DFT results

| formula | space group | functional | result |
|---|---|---|---|
| Cs₇I₃Sn₄ | P4̄3m, cubic | r²SCAN+rVV10 | average volume per atom 55.1 Å^3/atom |
| Co₃NaS₄ | P3̄m1, trigonal | r2SCAN meta-GGA | net magnetic moment μ 0.00 Bohr magnetons per atom |